First-principles data

[r2SCAN molecular dynamics] initially bare W(110), then modified (added H: 4.7 per nm²), recoil ejection of WH from the surface, kick along the outward normal to the group WH as a whole with ligands that it shared with its neighbours, which has 10 W-W, 1 W-H and 2 H-W bonds to the surface and whose W lies 1.11 Å below the highest atom, 0.85 nm² cell at 0 K, one trajectory after a recoil of 11.4 eV, the departing fragment being the kicked atoms with any ligands that hung on them, less any that have broken away: E⊥ of the departing fragment at 164.76 fs = 1.15 eV, E⊥ of the departing fragment at 217.18 fs = 0.69 eV, E⊥ of the departing fragment at 277.25 fs = 0.52 eV